formula  case  functional  remark  pair potential V(r) at r = 1.1 Å [eV]  pair potential V(r) at r = 1.2 Å [eV]  pair potential V(r) at r = 1.3 Å [eV]  pair potential V(r) at r = 1.4 Å [eV]  pair potential V(r) at r = 1.5 Å [eV]  pair potential V(r) at r = 1.6 Å [eV]
single gas-phase pair of neutral Mg and I atoms  lowest electronic state found, relative to the separate atoms  scalar-relativistic ωB97M-V  not checked against measurements  75.56  52.21  36.68  25.79  17.86  12.00